With transition-state theory on rev-vdW-DF2//r2SCAN+rVV10, we obtain for the reaction Ru(tmm)(CO)3 → Ru(tmm)(CO)2* + CO (Ru(tmm)(CO)3 = tricarbonyl(trimethylenemethane)ruthenium) at a full inhibitor layer of (tert-butyl)(dimethylamino)dimethylsilane (bound by SiMe2(tBu)(NMe2) + H* → SiC6H15* + C2H7N; 2.1 per nm²), less one molecule per cell, on a-SiO2 (4.1 OH/nm²) (lateral cell area 1.45 nm², under 10 Pa of gas) (remark: not checked against measurements; one patch of a glass that a learned potential made; the slab has a lower form; with estimated vibrations) a log10(r_net / s⁻¹) per site at 150 °C, competing reactions neglected of -17.2, a log10(r_net / s⁻¹) per site at 250 °C, competing reactions neglected of -14.2 and a log10(r_net / s⁻¹) per site at 350 °C, competing reactions neglected of -12.2. With transition-state theory on HSE06-D3(BJ)//r2SCAN+rVV10, we obtain for the reaction O-H* + MoCp2H2 → O-MoH2(C5H5)* + CpH (MoCp2H2 = bis(cyclopentadienyl)dihydridomolybdenum) at a full inhibitor layer of acetic acid (bound by AcOH + OH* → C2H3O2* + H2O; 5.4 per nm²) on amorphous Al2O3 with 7.2 OH per nm² (1.11 nm² cell, gas at 10 Pa) (remark: not checked against measurements; one patch of a glass that a learned potential made; the reference layer relaxed to a lower form; the slab has a lower form; with estimated vibrations) a log10(r_net / s⁻¹) per site at 150 °C, competing reactions neglected of -46.2, a log10(r_net / s⁻¹) per site at 250 °C, competing reactions neglected of -37.5 and a log10(r_net / s⁻¹) per site at 350 °C, competing reactions neglected of -31.6. Calculations on the reaction Ru(chd)(CO)3 → Ru(chd)(CO)2* + CO* (Ru(chd)(CO)3 = tricarbonyl(1,3-cyclohexadiene)ruthenium) at a full inhibitor layer of ethanol (bound by EtOH → C2H5O* + ½ H2; 5.7 per nm²) on clean (0001) facet of Ru (lateral cell area 1.57 nm², under 10 Pa of gas) with transition-state theory on optB88-vdW//r2SCAN+rVV10 (remark: not checked against measurements; a spectator ligand has slipped on or left its metal; from a constrained structure, not a true saddle; the inhibitors move aside, over an unknown barrier; the top may be a constrained point on the way into the layer; with estimated vibrations) yield a log10(r_net / s⁻¹) per site at 150 °C, competing reactions neglected of -6.5, a log10(r_net / s⁻¹) per site at 250 °C, competing reactions neglected of -5.7 and a log10(r_net / s⁻¹) per site at 350 °C, competing reactions neglected of -5.1. With transition-state theory on r2SCAN+rVV10, we obtain for the reaction Ru(EtCp)2 → C14H17Ru* + H* (by C-H scission; Ru(EtCp)2 = bis(ethylcyclopentadienyl)ruthenium) at a full inhibitor layer of acetic acid (bound by AcOH → C2H3O2* + ½ H2; 7.4 per nm²), less one molecule per cell, on clean (110) facet of W (lateral cell area 1.48 nm², under 10 Pa of gas) (remark: not checked against measurements; assumes that the H is carried off; with estimated vibrations) a log10(r_net / s⁻¹) per site at 150 °C, competing reactions neglected of -13.5, a log10(r_net / s⁻¹) per site at 250 °C, competing reactions neglected of -11.3 and a log10(r_net / s⁻¹) per site at 350 °C, competing reactions neglected of -9.7. Calculations on the reaction HfCl4 → HfCl3* + Cl* at a full inhibitor layer of benzenethiol (bound by PhSH + OH* → C6H5S* + H2O; 4.2 per nm²), less one molecule per cell, on a-HfO2 (6.7 OH/nm²) (lateral cell area 1.19 nm², under 10 Pa of gas) with transition-state theory on ωB97M-V//r2SCAN+rVV10 (remark: not checked against measurements; one patch of a glass that a learned potential made; the product can fall back, so it assumes a further step that takes 1 s; the top may be a constrained point on the way into the layer; with estimated vibrations) yield a log10(r_net / s⁻¹) per site at 150 °C, competing reactions neglected of -8.4, a log10(r_net / s⁻¹) per site at 250 °C, competing reactions neglected of -6.8 and a log10(r_net / s⁻¹) per site at 350 °C, competing reactions neglected of -7.6. Calculations on the reaction [C2H3O2]* + MoCl5 → Cl* + [C2H3O2]MoCl4 at a full inhibitor layer of acetic acid (bound by AcOH + NH2* → C2H3O2* + NH3; 4.3 per nm²) on a-Si3N4 with 4.3 NH2/nm² and 4.3 NH/nm² (lateral cell area 1.16 nm², under 10 Pa of gas) with transition-state theory on optB88-vdW//r2SCAN+rVV10 (remark: not checked against measurements; an unconfirmed saddle; its edge-sharing tetrahedra may be unusually reactive; one patch of a glass that a learned potential made; the slab has a lower form; with estimated vibrations) yield a log10(r_net / s⁻¹) per site at 250 °C, competing reactions neglected of -12.0, a log10(r_net / s⁻¹) per site at 400 °C, competing reactions neglected of -9.8 and a log10(r_net / s⁻¹) per site at 550 °C, competing reactions neglected of -8.3. Calculations on the reaction MoOCl4 → MoOCl3* + Cl* at a full inhibitor layer of pyridine (bound by pyridine → C5H4N* + ½ H2; 4.5 per nm²), less one molecule per cell, on bare TiN(100) (1.78 nm² cell, gas at 10 Pa) with transition-state theory on r2SCAN+rVV10 (remark: not checked against measurements; no saddle was found; the product can fall back, so it assumes a further step that takes 1 s; the products lie above the transition state; with estimated vibrations) yield a log10(r_net / s⁻¹) per site at 250 °C, competing reactions neglected of -3.1, a log10(r_net / s⁻¹) per site at 400 °C, competing reactions neglected of -2.4 and a log10(r_net / s⁻¹) per site at 550 °C, competing reactions neglected of -2.0. With transition-state theory on rev-vdW-DF2//r2SCAN+rVV10, we obtain for the reaction HfCp(NMe2)3 → C11H22HfN3* + H* (by C-H scission; HfCp(NMe2)3 = (cyclopentadienyl)tris(dimethylamido)hafnium) at a full inhibitor layer of benzotriazole (bound by benzotriazole → C6H4N3* + ½ H2; 4.7 per nm²), less one molecule per cell, on clean (111) facet of Cu (lateral cell area 1.48 nm², under 10 Pa of gas) (remark: not checked against measurements; a product has no bond to the surface, and might desorb; the inhibitors move aside, over an unknown barrier; with estimated vibrations) a log10(r_net / s⁻¹) per site at 150 °C, competing reactions neglected of -22.1, a log10(r_net / s⁻¹) per site at 250 °C, competing reactions neglected of -18.4 and a log10(r_net / s⁻¹) per site at 350 °C, competing reactions neglected of -15.8. With transition-state theory on ωB97M-V//r2SCAN+rVV10, we obtain for the reaction [C4H11O3P]* + Ru(tmm)(CO)3 → [C4H11O3P]Ru(tmm)(CO)2* + CO (Ru(tmm)(CO)3 = tricarbonyl(trimethylenemethane)ruthenium) at a full inhibitor layer of butylphosphonic acid (bound by BuPO3H2 + OH* → PC4H10O3* + H2O; 4.5 per nm²) on hydroxylated m-ZrO2(-111) with 4.5 × 10¹⁴ bridging OH/cm² (lateral cell area 1.33 nm², under 10 Pa of gas) (remark: not checked against measurements; an unconfirmed saddle; the reference layer relaxed to a lower form; the separated products may be too high; with estimated vibrations) a log10(r_net / s⁻¹) per site at 150 °C, competing reactions neglected of -16.6, a log10(r_net / s⁻¹) per site at 250 °C, competing reactions neglected of -13.4 and a log10(r_net / s⁻¹) per site at 350 °C, competing reactions neglected of -11.2.